Task: estimate the r2SCAN+rVV10 result for cubic RuTe2.
Answer: density 8.96 g/cm³ and cohesive energy 4.31 eV/atom
In the lab, it shows a density of 9.066 g/cm³ (pyrite).

Q: What does r2SCAN+rVV10 give for MoHgTe2 (P6_3/mmc)?
A: The density is 8.51 g/cm³ and the cohesive energy is 3.14 eV/atom.

Q: What does DFT (r2SCAN) give for Al6Sc4MgO16 (C2)?
A: The density is 3.61 g/cm³, the energy above competing phases is 122 meV/atom and the cohesive energy is 6.52 eV/atom.

Q: What does DFT (r2SCAN) give for Sc2RuGa (Fm-3m)?
A: The density is 6.23 g/cm³, the energy above competing phases is 64 meV/atom, the cohesive energy is 4.94 eV/atom and the states at Fermi level is 0.47 per eV per atom.

Task: estimate the DFT (r2SCAN) result for Sr2BN2F (Pnma).
Answer: density 3.89 g/cm³, energy above competing phases 40 meV/atom and cohesive energy 5.37 eV/atom
Experimentally, Sr2BN2F (orthorhombic) has a density of 3.933 g/cm³ (X-ray density).

Task: estimate the DFT (r2SCAN) result for Al3Co4Y4Lu (Pm).
Answer: density 6.05 g/cm³, energy above competing phases 62 meV/atom, cohesive energy 4.48 eV/atom and states at Fermi level 0.54 per eV per atom

Task: estimate the DFT (r2SCAN) result for ScPt5Ge (P4/mmm).
Answer: density 16.09 g/cm³, energy above competing phases -36 meV/atom, cohesive energy 6.06 eV/atom and states at Fermi level 0.30 per eV per atom

Q: What does r2SCAN+rVV10 give for Hf2CoTe2 (C2/m)?
A: The density is 9.06 g/cm³, the energy above competing phases is 406 meV/atom, the cohesive energy is 5.02 eV/atom and the states at Fermi level is 0.30 per eV per atom.